DFT results

We ran r2SCAN on B substituting for C (site 1 of 2) in 4H-SiC [P63mc] (1 in 16) (remark: doubtful: it includes the strain energy of another functional's geometry) and found that its substitution energy is 2.41 eV. When Si incorporated on the In sublattice (Si_In) (next to 3 As and 1 P) in In2GaPAs2 [P3m1] (site fraction 1/8) is calculated with PBE+D3(BJ) (remark: doubtful: it includes the strain energy of another functional's geometry), the substitution energy is 0.61 eV. When Te incorporated on the As sublattice (Te_As) (site 2 of 3) in Al2PAs [Pm] (site fraction 1/6) is calculated with PBE, the substitution energy is 1.24 eV. When Br incorporated on the Te sublattice (Br_Te) in indium monotelluride (InTe) [I4/mcm] (site fraction 1/16) is calculated with optB88-vdW (remark: doubtful: it includes the strain energy of another functional's geometry), the substitution energy is -0.41 eV.